DFT results

| formula | symmetry | case | theory | result |
|---|---|---|---|---|
| O5 P1 Ta1 | P4/nmm | at a pressure of 5 GPa | DFT-r2SCAN | theoretical smallest direct gap 4.852 eV |
| ordered Hf₀.₂₅Zr₀.₇₅Br₂ | R3m | - | DFT (LDA) | theoretical smallest direct gap 0.595 eV |
| O6 S1 Sr1 Zr1 | P312 | - | DFT-HSE06 | theoretical smallest direct gap 4.061 eV |
| Zr2PtS3Se3 | P3m1 | - | HSE06+D3(BJ) | theoretical smallest direct gap 1.326 eV; hole mass (harmonic mean over directions) 0.530 m_e; shear modulus (Hill average) 36.14 GPa; Young's modulus (Hill average) 87.67 GPa; elastic constant C11 159.5 GPa; elastic constant C12 36.58 GPa |